{"compound": "hydroxylated m-ZrO2(-111) with 4.5 bridging OH/nm²", "system": "reaction O-H* + Ru(EtCp)2 → O-Ru(EtCp)* + EtCpH (Ru(EtCp)2 = bis(ethylcyclopentadienyl)ruthenium) at a full inhibitor layer of butanethiol (bound by BuSH + OH* → C4H9S* + H2O; 3.0 per nm²), in-plane cell area 1.33 nm²", "method": "ωB97M-V//r²SCAN+rVV10", "remark": "not checked against measurements; other bonds change too", "energy change of reaction from isolated reactants to adsorbed products [eV]": 0.40, "overall reaction energy, separated reactants to separated products [eV]": 1.23}
{"compound": "fluorite-type CoSi2", "space_group": "Fm-3m", "system": "P on Si's site next to a vacancy of Si, in the lowest form on its migration path", "method": "RPBE", "remark": "not checked against measurements", "defect relaxation volume [Å^3]": -6.1}
{"compound": "Mg_Sn point defect in suspended monolayer 1T-SnSe2", "method": "hybrid DFT (HSE06)", "remark": "such sites, shapes and spins missed their lab check", "net atomic charge of Mg from Bader analysis, charge state -2 [e]": 1.66}
{"compound": "SOCl2 adsorbed on the clean Rh(111) surface", "system": "coverage 1.01 per nm², reacted: split into SO (on Rh) and 2 × Cl (on Rh), 2 S-Cl bonds opened", "method": "rev-vdW-DF2", "remark": "the same calculation in r2SCAN+rVV10 missed its lab check; other products may be lower", "reactive adsorption energy from the gas (negative if exothermic) [eV]": -5.48}
{"compound": "gas-phase reaction WCp2H2 → WCpH2 + Cp", "method": "a collision-limit estimate on r²SCAN-D4//PBE0-D3(BJ)", "remark": "not checked against measurements; a ground state's spin is unsure", "log10 of the upper limit to the high-pressure-limit rate constant (s⁻¹) at 200 °C": -33.8, "log10 of the upper limit to the high-pressure-limit rate constant (s⁻¹) at 300 °C": -24.0, "log10 of the upper limit to the high-pressure-limit rate constant (s⁻¹) at 400 °C": -17.1}
{"compound": "a-In-Ga-O (cation ratio In:Ga = 1:1)", "system": "108 O atoms, no defects, quench #3", "method": "DFT (r2SCAN)", "remark": "not checked against measurements; a learned potential made the glass", "width (standard deviation) of the distribution of initial-state 1s shifts over oxygen atoms [eV]": 0.31, "most negative initial-state O 1s XPS chemical shift from the mean binding energy [eV]": -0.81, "largest upward shift of the O 1s core-level binding energy from its site-averaged value (initial-state model) [eV]": 0.81}
{"compound": "gaseous TaMeCl4", "method": "PBE0-D3(BJ)", "r(Ta-C) between the central atom and the ligand [angstrom]": 2.130, "shortest Ta–Cl bond distance between the central atom and a ligand [angstrom]": 2.273, "maximum Ta-Cl distance between the central atom and its ligands [angstrom]": 2.310, "IAO charge on the central Ta [e]": 1.36, "Bader partial charge on the Ta centre [e]": 2.53}
{"compound": "amorphous Si3N4 with surface densities of 4.3 NH2 and 4.3 NH per nm²", "system": "reaction toluidine → C7H8N* + H* (by N-H scission, opening one of the surface's Si-N bonds; toluidine = p-toluidine), in-plane cell area 1.16 nm²", "method": "r²SCAN+rVV10", "remark": "this method missed its lab check on barriers; its edge-sharing tetrahedra may be unusually reactive; one patch of a glass that a learned potential made; the slab has a lower form", "E_a from the adsorbed state [eV]": 1.54, "transition-state energy referenced to the reactants at infinite separation [eV]": 0.62}
{"compound": "clean (110) surface of molybdenum", "system": "reaction SiMe3(NMe2) → SiC4H12N* + CH3* (SiMe3(NMe2) = (dimethylamino)trimethylsilane), 1.12 nm² supercell, gas pressure 10 Pa", "method": "transition-state theory on r²SCAN+rVV10", "remark": "this method missed its lab check on sticking probabilities; with estimated vibrations", "log10(ν / s⁻¹) of the reaction out of the adsorbed state at 250 °C": 11.0, "base-10 logarithm of the unimolecular rate constant from the adsorbed state in s⁻¹ at 250 °C": 6.7}
{"compound": "elementary step Ta(NH2)Cl4(ad) → TaCl4(ad) + NH2(ad) on ε-TaN(10-11) terminated by N atoms", "method": "r²SCAN+rVV10//rev-vdW-DF2", "remark": "the same calculation in rev-vdW-DF2 missed its lab check; a bond is so stretched that an adsorbate may be little more than its pieces", "E_TS − E_IS, with the adsorbed reactant as initial state [eV]": 0.32}
{"compound": "BCl3 on Si(100)-(2×1) with each dimer atom capped by a single Cl", "system": "not dissociated, surface concentration 0.85E14 cm-2", "method": "CCSD(T)-corrected RPA+rSE//r²SCAN+rVV10", "remark": "not checked against measurements", "E_ads (negative for stable adsorption) [eV]": -0.25}
{"compound": "bare Ir(111)", "system": "surface Ir atom (bonded to 9 Ir, and to N of the adsorbate; 0.1 Å above the adsorbate-free surface's top heavy atom; one of 2 alike) beside intact adsorbed Sn(NMe2)4, coverage 0.98 per nm²", "method": "r²SCAN ΔSCF on r²SCAN+rVV10 geometries", "remark": "its lab check passed, but had no case like this; partly dissociated, with a bond stretched by over 18%; at best metastable, as a reacted form is lower", "Fermi-referenced Ir 4f7/2 XPS binding energy calibrated to a single measured peak [eV]": 60.69, "Ir 4f7/2 relative binding energy (substrate line set to zero) [eV]": -0.12, "initial-state part of BE(Ir 4f7/2) − BE(substrate Ir 4f7/2) [eV]": -0.22, "Ir 4f7/2 core-level shift from the substrate line (final-state part only) [eV]": 0.10}
{"compound": "charge-compensated Er-doped tetragonal Hf0.5Zr0.5O2 (P42/nmc) with Er on 6.25% of cation sites and vacancies on 1.56% of O sites", "system": "epitaxial constraint: polar phase (111), biaxial strain -2%, orientation of lowest energy for this phase, 1 SQS, Hf15Zr15Er2O63", "method": "DFT-LDA", "remark": "not checked against measurements", "pseudocubic short-axis length [angstrom]": 5.015, "pseudocubic lattice parameter b_pc, with a_pc ≤ b_pc ≤ c_pc [angstrom]": 5.023, "longest pseudocubic lattice parameter [angstrom]": 5.106}
{"compound": "alpha-AlF3 (01-12), 5-fold coordinated site", "system": "ligand transfer F* + SiHCl(CH3)2 → Cl* + SiHF(CH3)2, which hands Cl to a top Al atom (originally bonded to 5 F), 1.92 nm² slab cell", "method": "r²SCAN+rVV10", "remark": "the ligand ends on another atom", "Cl-Al distance in the product between the atoms that were meant to bond [Å]": 3.82}
{"compound": "pristine ruthenium (0001) substrate", "system": "Si atom (in C2H6FSi; bonded to F and 2 C, and to Ru of the surface) of reacted SiMe3F (split into C2H6FSi (on Ru) and CH3 (on Ru)), θ = 0.99 nm⁻²", "method": "r²SCAN ΔSCF on r²SCAN+rVV10 geometries", "remark": "its lab check passed, but had no case like this; other products may be lower", "Fermi-referenced Si 2p3/2 XPS binding energy calibrated to a single measured peak [eV]": 100.43}
{"compound": "Zr at the fcc Cu Σ9 (221)[1-10] symmetric tilt GB", "system": "1 solute atom per 0.77 nm²", "method": "RPBE", "remark": "only its sign in r2SCAN was checked against measurements", "Rice-Wang change in cleavage work per impurity atom (negative when embrittling), impurity at its minimum-energy site on either cleaved surface [eV]": 0.47}
{"compound": "the gas-phase dissociation GeMe(NMe2) → Ge(NMe2) + CH3", "method": "r²SCAN-D4//ωB97X-D3(BJ)", "remark": "not checked against measurements", "0 K bond dissociation energy [eV]": 2.50}
{"compound": "underdense amorphous InGaZnO4 of density 4.75 g/cm³", "system": "O atom (neighbours Zn at 1.84 Å (which has 3 O), Zn at 1.90 Å (4 O), In at 2.07 Å (6 O)), pristine structure from quench run 3, 1 eV line broadening, absolute energy scale set by the measured peak of ZnO", "method": "LAK with a full core hole on r²SCAN geometries", "remark": "not checked against measurements; a learned potential made the glass", "oxygen K-edge photoabsorption cross section at peak 1 of 3 [Mb]": 1.15, "O K-edge absorption cross section at the 2nd of 3 peaks [Mb]": 0.66, "O K-edge NEXAFS cross section at the 3rd of 3 maxima [Mb]": 0.58}
{"compound": "the aqueous oxidation of the Si-Si bond of Si(SiH3)(OH)2-SiH3 (a cluster model of silicon) by peracetic acid", "system": "3 further explicit waters, etchant at 1 mol/L, multistep oxidation", "method": "ωB97M-V/C-PCM//B3LYP-D4", "remark": "this method missed its lab check; the change with temperature is unreliable", "log10 of the pseudo-first-order Eyring rate constant per bond in s⁻¹ at 80 °C and 1 mol/L etchant": -1.5}
{"compound": "borosilicate glass with four B to 15 Si (modelled as Si30B8O72)", "system": "one H2 molecule, at one cell's lowest site, centred 3.07 Å from the nearest atom of the undisturbed glass, closest contact H to O 2.75 Å", "method": "r²SCAN+rVV10", "remark": "not checked against measurements; the glass is a bond-switching model", "binding energy of the dissolved species in the host (free gas as zero, negative if bound) [eV]": -0.12, "ΔZPE of dissolution [eV]": 0.05}
{"compound": "thermal ALD cycle Ru(CO)5 → Al(N(CH3)2)3 → H2 for RuAl on the Al-terminated (100) face of RuAl", "system": "doses: 10 Pa for 2 s then 100 Pa for 10 s then 100 Pa for 10 s, with 5 s purges", "method": "a mean-field microkinetic model on r²SCAN+rVV10//rev-vdW-DF2 (worse than guessing on published processes)", "remark": "this model missed its lab check; growth from the precursor alone may be false; the model has no sink for the precursor's carbon, so any that stays limits growth; no growth of RuAl, with solid C favoured; that may be false, as this functional puts deposition too far uphill", "net number of Al atoms deposited per unit area per cycle at 100 °C [atoms/nm²]": 0.00, "net number of Ru atoms deposited per unit area per cycle at 100 °C [atoms/nm²]": 0.00, "net number of Al atoms deposited per unit area per cycle at 200 °C [atoms/nm²]": 0.00, "net number of Ru atoms deposited per unit area per cycle at 200 °C [atoms/nm²]": 0.00}
{"compound": "HfF4 (amorphous)", "system": "reaction Hf* + 4 F* + 3 HCOOH(g) → Hf vacancy + HfF(HCOO)3(g) + 3 HF(g) at a top Hf atom (originally bonded to 6 F), 1.39 nm² slab cell", "method": "HSE06-D3(BJ)//r²SCAN+rVV10", "remark": "r2SCAN+rVV10 missed its lab check on which materials etch; one site of one small amorphous model", "overall reaction energy, normalised to the number of atoms removed [eV]": 3.20}
{"compound": "amorphous mixed oxide of indium, gallium and zinc in the atomic proportions 1:4:1", "system": "Ga atom (bonded to 4 O; 2.34 Å from the defect) at an O vacancy holding one H (charge -1; as H on metal; the missing O was bonded to 3 Ga; nearest metals Ga at 1.5 Å, Ga at 1.6 Å, Ga at 2.1 Å, Ga at 2.7 Å and Ga at 3.4 Å)", "method": "LAK on r²SCAN geometries", "remark": "such values missed their lab check; a learned potential made the glass; metals trap two of the electrons, and in HSE06 such forms are almost never as stable as charge +1", "quadrupole interaction constant C_Q of the ⁷¹Ga nucleus [MHz]": -20.4}
{"compound": "amorphous mixed oxide of indium, gallium and zinc in the atomic proportions 2:2:1", "system": "Ga atom (bonded to 4 O; 2.65 Å from the defect) at interstitial H (charge -1; as a hydroxyl; nearest metals Zn at 2.2 Å, In at 2.5 Å, In at 2.6 Å, Ga at 2.7 Å and Zn at 2.7 Å)", "method": "LAK on r²SCAN geometries", "remark": "such values missed their lab check; a learned potential made the glass; metals trap two of the electrons, and in HSE06 such forms are almost never as stable as charge +1; includes a lasting rearrangement of the glass", "quadrupole interaction constant C_Q of the ⁷¹Ga nucleus [MHz]": 14.3}